Computed values

interfacial Ta in the Rh(111)/N-TiN(111) coincidence interface (N-terminated TiN), substitutional at the Rh site under greatest compression, 1.00 nm² per solute, 16:13 supercell matching, rotation 13.9°, in-plane strain in TiN of -0.4% and -0.4%
functional: DFT (r2SCAN)
remark: not checked against measurements; an idealized interface, with no sites tried inside the TiN
E<sub>seg</sub> vs. substitutional solute in bulk Rh (E<sub>seg</sub> < 0: segregation favored): -0.62 eV